Simulation summary

(100) orthorhombic Ag3Sn surface, film 4.9 angstroms in thickness by DFT-PBE => density of states N(E) averaged over approximately EF ± 0.2 eV 0.531 states/eV per atom
Li2CaSi (P4/mmm), (110) surface, 7.5 Å film by PW91 (remark: doubtful) => density of states N(E) averaged over approximately EF ± 0.2 eV 0.657 states/eV per atom
(110) Li2AgAl surface (F-43m), film 4.4 angstroms in thickness by PBE+D4 => density of states N(E) averaged over approximately EF ± 0.2 eV 0.326 states/eV per atom
CsCl-type PtAl by DFT-PBEsol => density of states N(E) averaged over approximately EF ± 0.2 eV 0.335 states/eV per atom
(110) MoGeSi surface (I4mm), film 4.6 angstroms in thickness by DFT-PBEsol => density of states N(E) averaged over approximately EF ± 0.2 eV 0.737 states/eV per atom
fluorite-type titanium hydride by DFT-r2SCAN => density of states N(E) averaged over approximately EF ± 0.2 eV 0.556 states/eV per atom, average electron speed at the Fermi level 1.972 10⁵ m/s
LiSnSb (Cmc21) by DFT-PBE => density of states N(E) averaged over approximately EF ± 0.2 eV 0.290 states/eV per atom
(001) CoPdSi2 surface (P21), film 9.3 angstroms in thickness by DFT-PBE => density of states N(E) averaged over approximately EF ± 0.2 eV 0.589 states/eV per atom
RhCo2Pt3 (P4/mmm) by DFT (LDA) => density of states N(E) averaged over approximately EF ± 0.2 eV 1.439 states/eV per atom, spin polarization near the Fermi level -17.44 %, largest atomic spin magnetic moment 1.823 μB
(001) TaNb2CN2 surface (Immm), film 14.0 angstroms in thickness by DFT-r2SCAN => density of states N(E) averaged over approximately EF ± 0.2 eV 0.433 states/eV per atom
(0001) Pt2Ni surface (P-3m1), film 12.9 angstroms in thickness by DFT-PBE => density of states N(E) averaged over approximately EF ± 0.2 eV 1.385 states/eV per atom, spin polarization near the Fermi level -58.17 %, largest atomic spin magnetic moment 0.922 μB
ZrSnSe4 (P2/m) by PBE+D3(BJ) => density of states N(E) averaged over approximately EF ± 0.2 eV 0.231 states/eV per atom